DFT results

At the r2SCAN+rVV10 level, one Xe atom in non-crystalline SiCN hydrogenated to 39 at.% H (cell formula Si₃₆N₂₂C₂₈H₅₄) (most stable site in a single supercell, center 2.79 Å from the nearest unperturbed host atom, shortest guest–host distance d(Xe–H) = 2.84 Å, static) (remark: the glass is a bond-switching model) shows a harmonic wavenumber of the guest with the glass held still (highest mode) of 60 cm-1, a harmonic wavenumber of the guest with the glass held still (2nd highest mode) of 20 cm-1 and a harmonic wavenumber of the guest with the glass held still (3rd highest mode) of 10 cm-1. According to r2SCAN+rVV10, one Ar atom in amorphous SiO₂ (low density) (saddle point at a single cell's diffusion bottleneck, in an Si8O8 ring, centered 2.74 Å from the closest atom of the guest-free glass, closest contact d(Ar–O) = 2.90 Å) (remark: the glass is a bond-switching model) has a harmonic wavenumber of the guest with the glass held still (highest mode) of 150 cm-1 and a harmonic wavenumber of the guest with the glass held still (2nd highest mode) of 90 cm-1. According to r2SCAN+rVV10, one He atom in amorphous Si₄O₅N₂ network (saddle-point configuration at one model cell's migration bottleneck, inside a ring containing 7 Si, 3 N and 4 O, centre 2.21 Å from the nearest atom of the guest-free glass, minimum guest–host distance 2.33 Å (He–O)) (remark: a learned potential made the glass) has a harmonic wavenumber of the guest with the glass held still (highest mode) of 460 cm-1 and a harmonic wavenumber of the guest with the glass held still (2nd highest mode) of 220 cm-1. According to r2SCAN+rVV10, one Ne atom in fluorosilicate glass (SiOF) with 7% F (modelled as Si36F8O68) (at one cell's bottleneck, in a ring of 11 Si and 11 O atoms, centred 2.17 Å from the nearest atom of the undisturbed glass, closest contact Ne to O 2.53 Å, at the transition state) (remark: the glass is a bond-switching model) has a harmonic wavenumber of the guest with the glass held still (highest mode) of 230 cm-1 and a harmonic wavenumber of the guest with the glass held still (2nd highest mode) of 110 cm-1. According to r2SCAN+rVV10, one CO2 molecule in porous organosilicate glass (SiCOH) with two methyl groups to three Si (modelled as Si27C18O45H54) (at one cell's bottleneck, centred 2.39 Å from the nearest atom of the undisturbed glass, closest contact O to H 2.54 Å, at the transition state) (remark: the glass is a bond-switching model; the gas only turns or shifts at the saddle; a lower path may be missing; the top is approximate, as no saddle converged) has a harmonic wavenumber of the guest with the glass held still (7th highest mode) of 40 cm-1. According to r2SCAN+rVV10, one Ar atom in hydrogenated amorphous silicon (a-Si:H) containing 10% hydrogen (H₁₂Si₁₀₈ supercell) (most stable site in a single supercell, center 2.48 Å from the nearest unperturbed host atom, shortest guest–host distance d(Ar–H) = 2.63 Å, static) (remark: a learned potential made the glass) has a harmonic wavenumber of the guest with the glass held still (highest mode) of 110 cm-1, a harmonic wavenumber of the guest with the glass held still (2nd highest mode) of 70 cm-1 and a harmonic wavenumber of the guest with the glass held still (3rd highest mode) of 40 cm-1. At the r2SCAN+rVV10 level, one NH3 molecule in BPSG oxide with atomic ratios B/Si = 3/14 and P/Si = 2/14 (simulation cell Si₂₈B₆P₄O₇₅) (TS structure at the bottleneck window of one cell, a ring made up of 7 Si, 1 B, 1 P and 9 O, centered 2.09 Å from the nearest atom of the guest-free glass, shortest contact r(H···O) = 2.24 Å) (remark: the glass is a bond-switching model; a lower path may be missing) shows a harmonic wavenumber of the guest with the glass held still (highest mode) of 3620 cm-1, a harmonic wavenumber of the guest with the glass held still (2nd highest mode) of 3590 cm-1, a harmonic wavenumber of the guest with the glass held still (3rd highest mode) of 3470 cm-1, a harmonic wavenumber of the guest with the glass held still (4th highest mode) of 1640 cm-1, a harmonic wavenumber of the guest with the glass held still (5th highest mode) of 1630 cm-1 and a harmonic wavenumber of the guest with the glass held still (6th highest mode) of 1020 cm-1. According to r2SCAN+rVV10, one H2O molecule in amorphous C₉₆H₅₄ (a-C:H, [H] = 36 at.%) (at rest in the deepest energy well of a single cell, centered 2.35 Å from the closest atom of the undisturbed matrix, with a closest H–H contact of 1.95 Å) (remark: the glass is a bond-switching model; for the intact gas, which may also react with the glass) has a harmonic wavenumber of the guest with the glass held still (highest mode) of 3820 cm-1, a harmonic wavenumber of the guest with the glass held still (2nd highest mode) of 3710 cm-1, a harmonic wavenumber of the guest with the glass held still (3rd highest mode) of 1600 cm-1, a harmonic wavenumber of the guest with the glass held still (4th highest mode) of 280 cm-1, a harmonic wavenumber of the guest with the glass held still (5th highest mode) of 250 cm-1 and a harmonic wavenumber of the guest with the glass held still (6th highest mode) of 240 cm-1. At the r2SCAN+rVV10 level, one Xe atom in amorphous silicon oxycarbide with 9% C and no H (modelled as Si42C10O64) (at one cell's lowest site, centred 3.56 Å from the nearest atom of the undisturbed glass, closest contact Xe to O 3.57 Å, at rest) (remark: the glass is a bond-switching model) shows a harmonic wavenumber of the guest with the glass held still (highest mode) of 40 cm-1, a harmonic wavenumber of the guest with the glass held still (2nd highest mode) of 30 cm-1 and a harmonic wavenumber of the guest with the glass held still (3rd highest mode) of 20 cm-1. According to r2SCAN+rVV10, one He atom in amorphous SiOCN with 11% H (modelled as Si40O40N18C10H14) (at one cell's bottleneck, in a ring of 7 Si, 2 N and 5 O atoms, centred 1.76 Å from the nearest atom of the undisturbed glass, closest contact He to O 2.18 Å, at the transition state) (remark: the glass is a bond-switching model) has a harmonic wavenumber of the guest with the glass held still (highest mode) of 620 cm-1 and a harmonic wavenumber of the guest with the glass held still (2nd highest mode) of 340 cm-1. At the r2SCAN+rVV10 level, one H2O molecule in Si₃₆O₇₅H₆ model of amorphous SiO₂ with a 1:6 OH-to-Si ratio (most stable site in a single supercell, center 2.35 Å from the nearest unperturbed host atom, shortest guest–host distance d(O–H) = 1.59 Å, static) (remark: the glass is a bond-switching model) shows a harmonic wavenumber of the guest with the glass held still (highest mode) of 3770 cm-1, a harmonic wavenumber of the guest with the glass held still (2nd highest mode) of 3620 cm-1, a harmonic wavenumber of the guest with the glass held still (3rd highest mode) of 1610 cm-1, a harmonic wavenumber of the guest with the glass held still (4th highest mode) of 620 cm-1, a harmonic wavenumber of the guest with the glass held still (5th highest mode) of 500 cm-1 and a harmonic wavenumber of the guest with the glass held still (6th highest mode) of 370 cm-1. At the r2SCAN+rVV10 level, one HF molecule in amorphous organosilicate dielectric (SiCOH) with a CH₂ bridge fraction of 0.25 (model composition Si₃₂C₁₆O₄₈H₃₂) (most stable site in a single supercell, center 2.38 Å from the nearest unperturbed host atom, shortest guest–host distance d(H–O) = 1.61 Å, static) (remark: the glass is a bond-switching model) shows a harmonic wavenumber of the guest with the glass held still (highest mode) of 3310 cm-1, a harmonic wavenumber of the guest with the glass held still (2nd highest mode) of 860 cm-1, a harmonic wavenumber of the guest with the glass held still (3rd highest mode) of 770 cm-1, a harmonic wavenumber of the guest with the glass held still (4th highest mode) of 230 cm-1, a harmonic wavenumber of the guest with the glass held still (5th highest mode) of 120 cm-1 and a harmonic wavenumber of the guest with the glass held still (6th highest mode) of 80 cm-1. At the r2SCAN+rVV10 level, one He atom in amorphous Si2N2O (at one cell's bottleneck, in a ring of 6 Si, 4 N and 2 O atoms, centred 1.88 Å from the nearest atom of the undisturbed glass, closest contact He to O 2.02 Å, at the transition state) (remark: a learned potential made the glass) shows a harmonic wavenumber of the guest with the glass held still (highest mode) of 770 cm-1 and a harmonic wavenumber of the guest with the glass held still (2nd highest mode) of 580 cm-1. According to r2SCAN+rVV10, one Ne atom in organosilicate glass (SiCOH) with one methyl group to each Si (modelled as Si22C22O33H66) (at one cell's lowest site, centred 2.48 Å from the nearest atom of the undisturbed glass, closest contact Ne to H 2.69 Å, at rest) (remark: the glass is a bond-switching model) has a harmonic wavenumber of the guest with the glass held still (highest mode) of 70 cm-1, a harmonic wavenumber of the guest with the glass held still (2nd highest mode) of 60 cm-1 and a harmonic wavenumber of the guest with the glass held still (3rd highest mode) of 40 cm-1. At the r2SCAN+rVV10 level, one CH4 molecule in amorphous SiBCN with 8% H (modelled as Si28B24N54C8H10) (at one cell's bottleneck, in a ring of 5 Si, 3 B, 2 C and 6 N atoms, centred 1.58 Å from the nearest atom of the undisturbed glass, closest contact H to B 1.81 Å, at the transition state) (remark: the glass is a bond-switching model; for the intact gas, which may also react with the glass) shows a harmonic wavenumber of the guest with the glass held still (7th highest mode) of 1360 cm-1, a harmonic wavenumber of the guest with the glass held still (8th highest mode) of 1320 cm-1, a harmonic wavenumber of the guest with the glass held still (9th highest mode) of 1300 cm-1, a harmonic wavenumber of the guest with the glass held still (10th highest mode) of 590 cm-1, a harmonic wavenumber of the guest with the glass held still (11th highest mode) of 500 cm-1 and a harmonic wavenumber of the guest with the glass held still (12th highest mode) of 410 cm-1. At the r2SCAN+rVV10 level, one HF molecule in organosilica glass (SiCOH) with Si:CH3 = 3:1 (model composition Si₃₀C₁₀O₅₅H₃₀) (most stable site in a single supercell, center 2.62 Å from the nearest unperturbed host atom, shortest guest–host distance d(H–O) = 1.67 Å, static) (remark: the glass is a bond-switching model) shows a harmonic wavenumber of the guest with the glass held still (highest mode) of 3510 cm-1, a harmonic wavenumber of the guest with the glass held still (2nd highest mode) of 760 cm-1, a harmonic wavenumber of the guest with the glass held still (3rd highest mode) of 660 cm-1, a harmonic wavenumber of the guest with the glass held still (4th highest mode) of 190 cm-1, a harmonic wavenumber of the guest with the glass held still (5th highest mode) of 70 cm-1 and a harmonic wavenumber of the guest with the glass held still (6th highest mode) of 50 cm-1. According to r2SCAN+rVV10, one He atom in amorphous SiN:H containing 20 at.% hydrogen (modeled as Si₄₄N₆₂H₂₆) (most stable site in a single supercell, center 2.25 Å from the nearest unperturbed host atom, shortest guest–host distance d(He–H) = 2.29 Å, static) (remark: the glass is a bond-switching model) has a harmonic wavenumber of the guest with the glass held still (highest mode) of 230 cm-1, a harmonic wavenumber of the guest with the glass held still (2nd highest mode) of 140 cm-1 and a harmonic wavenumber of the guest with the glass held still (3rd highest mode) of 80 cm-1. At the r2SCAN+rVV10 level, one HF molecule in hydrogenated amorphous silicon carbonitride (SiCN:H) with 21% H (modelled as Si46N32C26H28) (at one cell's lowest site, centred 2.47 Å from the nearest atom of the undisturbed glass, closest contact H to N 1.53 Å, at rest) (remark: the glass is a bond-switching model; for the intact gas, which may also react with the glass) shows a harmonic wavenumber of the guest with the glass held still (highest mode) of 2380 cm-1, a harmonic wavenumber of the guest with the glass held still (2nd highest mode) of 1130 cm-1, a harmonic wavenumber of the guest with the glass held still (3rd highest mode) of 1010 cm-1, a harmonic wavenumber of the guest with the glass held still (4th highest mode) of 260 cm-1, a harmonic wavenumber of the guest with the glass held still (5th highest mode) of 150 cm-1 and a harmonic wavenumber of the guest with the glass held still (6th highest mode) of 90 cm-1. According to r2SCAN+rVV10, one H2 molecule in amorphous Ta₂O₅ network (saddle point at a single cell's diffusion bottleneck, in an Ta6O6 ring, centered 1.74 Å from the closest atom of the guest-free glass, closest contact d(H–O) = 2.11 Å) (remark: a learned potential made the glass; bonds of the glass change) has a harmonic wavenumber of the guest with the glass held still (highest mode) of 4460 cm-1, a harmonic wavenumber of the guest with the glass held still (2nd highest mode) of 790 cm-1, a harmonic wavenumber of the guest with the glass held still (3rd highest mode) of 760 cm-1, a harmonic wavenumber of the guest with the glass held still (4th highest mode) of 480 cm-1 and a harmonic wavenumber of the guest with the glass held still (5th highest mode) of 250 cm-1.